{"compound": "an extra Al atom in amorphous Al3O3N", "system": "charge +3, mean over cells", "method": "PBEsol on r2SCAN geometries", "remark": "not checked against measurements; a learned potential made the glass; a lower path may be missing", "overall barrier to travel 10 Å from the most stable position [eV]": 2.94}
{"compound": "Ru_i in amorphous Si₃N₄", "system": "in charge state +1, mean value across supercells", "method": "DD-PBE0 on r2SCAN geometries", "remark": "not checked against measurements; a learned potential made the glass; the guest binds to a flaw of the glass in some cells; a lower path may be missing", "overall barrier to travel 10 Å from the most stable position [eV]": 3.63}
{"compound": "an extra Mo atom in porous organosilicate glass (SiCOH) with two methyl groups to three Si", "system": "charge +1, mean over cells", "method": "PBEsol on r2SCAN geometries", "remark": "not checked against measurements; the glass is a bond-switching model; an electronic state is unsure; a saddle is unconfirmed; a lower path may be missing", "overall barrier to travel 10 Å from the most stable position [eV]": 2.66}
{"compound": "added Pb atom in a-SiCN:H (H content 39 at.%)", "system": "in charge state 0, mean value across supercells", "method": "r²SCAN", "remark": "not checked against measurements; the glass is a bond-switching model; a lower path may be missing; charge or spin leaves the guest in some cells; an electronic state is unsure", "overall barrier to travel 10 Å from the most stable position [eV]": 2.95}
{"compound": "single Cs impurity in carbon-doped silicon oxide (SiCOH) with 25% CH₂ bridging", "system": "in charge state +1, mean value across supercells", "method": "PBEsol on r2SCAN geometries", "remark": "not checked against measurements; the glass is a bond-switching model; a lower path may be missing", "overall barrier to travel 10 Å from the most stable position [eV]": 1.35}
{"compound": "Al_i in amorphous SrTiO₃", "system": "in charge state +3, mean value across supercells", "method": "r2SCAN+rVV10 on r2SCAN geometries", "remark": "not checked against measurements; a learned potential made the glass; a lower path may be missing", "overall barrier to travel 10 Å from the most stable position [eV]": 2.94}
{"compound": "an extra Pb atom in amorphous Si3N4", "system": "charge 0, mean over cells", "method": "PBEsol on r2SCAN geometries", "remark": "not checked against measurements; a learned potential made the glass; the guest binds to a flaw of the glass in some cells; a lower path may be missing", "overall barrier to travel 10 Å from the most stable position [eV]": 6.66}
{"compound": "an extra Li atom in amorphous La2O3", "system": "charge +1, mean over cells", "method": "HSE06 on r2SCAN geometries", "remark": "not checked against measurements; a learned potential made the glass", "overall barrier to travel 10 Å from the most stable position [eV]": 1.80}
{"compound": "Li_i in amorphous ZrO₂", "system": "in charge state +1, mean value across supercells", "method": "r2SCAN+rVV10 on r2SCAN geometries", "remark": "not checked against measurements; a learned potential made the glass", "overall barrier to travel 10 Å from the most stable position [eV]": 2.29}
{"compound": "single interstitial In atom in a-SiBCN:H with 8% H", "system": "in charge state +1, mean value across supercells", "method": "r2SCAN+rVV10 on r2SCAN geometries", "remark": "not checked against measurements; the glass is a bond-switching model; the guest binds to a flaw of the glass in some cells", "overall barrier to travel 10 Å from the most stable position [eV]": 1.80}
{"compound": "Ni_i in amorphous CaMgSi₂O₆", "system": "in charge state 0, mean value across supercells", "method": "DD-PBE0 on r2SCAN geometries", "remark": "not checked against measurements; a learned potential made the glass; an electronic state is unsure", "overall barrier to travel 10 Å from the most stable position [eV]": 2.05}
{"compound": "single interstitial Ga atom in a-SiBCN:H with 8% H", "system": "in charge state +1, mean value across supercells", "method": "r²SCAN", "remark": "not checked against measurements; the glass is a bond-switching model; the guest binds to a flaw of the glass in some cells; may be too low, as a lower state was found; a lower path may be missing", "overall barrier to travel 10 Å from the most stable position [eV]": 2.31}
{"compound": "interstitial metal atom, Sn, in organosilicate low-k dielectric (SiCOH) with [CH3]/[Si] = 2/3", "system": "in charge state 0, mean value across supercells", "method": "DD-PBE0 on r2SCAN geometries", "remark": "not checked against measurements; the glass is a bond-switching model", "overall barrier to travel 10 Å from the most stable position [eV]": 2.44}
{"compound": "Al_i in amorphous La₂Si₂O₇", "system": "in charge state +1, mean value across supercells", "method": "r2SCAN+rVV10 on r2SCAN geometries", "remark": "not checked against measurements; a learned potential made the glass; a saddle is unconfirmed; a lower path may be missing", "overall barrier to travel 10 Å from the most stable position [eV]": 3.56}
{"compound": "an extra Mo atom in silicon-rich hydrogenated amorphous silicon nitride (SiN:H) with 13% H", "system": "charge +1, mean over cells", "method": "DD-PBE0 on r2SCAN geometries", "remark": "not checked against measurements; the glass is a bond-switching model; an electronic state is unsure", "overall barrier to travel 10 Å from the most stable position [eV]": 3.14}
{"compound": "Ru_i in amorphous ZrO₂", "system": "in charge state +2, mean value across supercells", "method": "HSE06 on r2SCAN geometries", "remark": "not checked against measurements; a learned potential made the glass; an electronic state is unsure; a lower path may be missing", "overall barrier to travel 10 Å from the most stable position [eV]": 3.80}
{"compound": "an extra Al atom in amorphous CaMgSi2O6", "system": "charge 0, mean over cells", "method": "DD-PBE0 on r2SCAN geometries", "remark": "not checked against measurements; a learned potential made the glass; charge or spin leaves the guest in some cells; a lower path may be missing", "overall barrier to travel 10 Å from the most stable position [eV]": 3.85}
{"compound": "an extra Mg atom in amorphous SiO2 of ordinary density, built by bond switching", "system": "charge +2, mean over cells", "method": "DD-PBE0 on r2SCAN geometries", "remark": "not checked against measurements; the glass is a bond-switching model", "overall barrier to travel 10 Å from the most stable position [eV]": 1.18}
{"compound": "Be_i in amorphous SiO₂", "system": "in charge state 0, mean value across supercells", "method": "DD-PBE0 on r2SCAN geometries", "remark": "not checked against measurements; a learned potential made the glass; an electronic state is unsure; a lower path may be missing", "overall barrier to travel 10 Å from the most stable position [eV]": 4.14}
{"compound": "single interstitial La atom in a-SiBCN:H with 8% H", "system": "in charge state +1, mean value across supercells", "method": "HSE06 on r2SCAN geometries", "remark": "not checked against measurements; the glass is a bond-switching model; the guest binds to a flaw of the glass in some cells; a lower path may be missing", "overall barrier to travel 10 Å from the most stable position [eV]": 3.42}
{"compound": "an extra Mo atom in organosilicate glass (SiCOH) with one methyl group to three Si", "system": "charge +1, mean over cells", "method": "DD-PBE0 on r2SCAN geometries", "remark": "not checked against measurements; the glass is a bond-switching model", "overall barrier to travel 10 Å from the most stable position [eV]": 0.72}
{"compound": "interstitial K in Si-rich a-SiN:H (13 at.% H)", "system": "in charge state +1, mean value across supercells", "method": "HSE06 on r2SCAN geometries", "remark": "not checked against measurements; the glass is a bond-switching model; a lower path may be missing", "overall barrier to travel 10 Å from the most stable position [eV]": 5.70}
{"compound": "Sr_i in amorphous Si₃N₄", "system": "in charge state 0, mean value across supercells", "method": "r²SCAN", "remark": "not checked against measurements; a learned potential made the glass; the guest binds to a flaw of the glass in some cells; a lower path may be missing", "overall barrier to travel 10 Å from the most stable position [eV]": 6.59}
{"compound": "Cu_i in amorphous InGaZnO₄", "system": "in charge state +1, mean value across supercells", "method": "PBEsol on r2SCAN geometries", "remark": "not checked against measurements; a learned potential made the glass; a lower path may be missing", "overall barrier to travel 10 Å from the most stable position [eV]": 1.74}